Calculated properties

Compound & Symmetry & Functional & Partial charge on oxygen from Bader analysis [e] \\
\hline
Li$_4$Pt$_3$O$_8$ & #212 & r²SCAN & -1.04 \\
Li$_3$AuO$_3$ & #136 & r²SCAN & -1.23 \\